First-principles data

Calculations on the potassium sodium manganese chloride KNaMnCl6 [P312] with PBEsol yield a net magnetic moment of 0.3 μB per atom.
With HSE06, we obtain for fergusonite yttrium orthoniobate [C2/c] (+3.38% shear strain between [100] and [010]) a mean electron effective mass of 1.29 electron masses.
With GAM, we obtain for Zr6SiGe5 [C2] a volume of 18 Å³ per atom.
With r2SCAN, we obtain for CsCl-type MoTa a formation energy of -0.2 eV per atom.
With rev-vdW-DF2, we obtain for tantalum(IV) telluride [Fmm2] a density of states within about 0.2 eV of the Fermi level of 0.944 states/eV per atom and a mean Fermi velocity of 2.538 10⁵ m/s.
Calculations on intermetallic Ti5Pt3 [P-4m2] with PET-MAD-S 1.6 (machine-learned potential) yield an elastic constant C44 of 62.06 GPa, a Poisson's ratio (Hill average) of 0.310, a longitudinal speed of sound in a polycrystal of 4.927 km/s, a transverse speed of sound in a polycrystal of 2.586 km/s and an elastic Debye temperature of 344.8 K.
Experimentally, unstrained InSb (zincblende, F-43m) has a band gap of 0.17 eV (300 K). With HSE06, we obtain for wurtzite InSb [P63mc] (+1.12% shear strain between [11-20] and [0001]) a calculated band gap of 0.3 eV.
With r2SCAN, we obtain for Hf3GeN2 [P63/mmc] a formation energy of -1.5 eV per atom.
Calculations on the niobium zirconium indium carbide NbZrInC [P-3m1] with r2SCAN yield an elastic constant C33 of 257.1 GPa, an elastic constant C44 of 95.96 GPa, a Poisson's ratio (Hill average) of 0.225, a longitudinal speed of sound in a polycrystal of 6.039 km/s, a transverse speed of sound in a polycrystal of 3.596 km/s and an elastic Debye temperature of 460.4 K.
With PBEsol, we obtain for intermetallic Fr3RbAu4 [Pmmm] a mean electron effective mass of 0.18 electron masses.
Calculations on Zn6MgS6Se [R3m] (at 1 GPa) with HSE06 yield a calculated smallest direct gap of 2.807 eV.
With MACE-MPA-0 (machine-learned potential), we obtain for the calcium iridium zinc oxide Ca2IrZnO6 [R3] (remark: without LO-TO splitting) a highest zone-center phonon frequency of 651 cm⁻¹.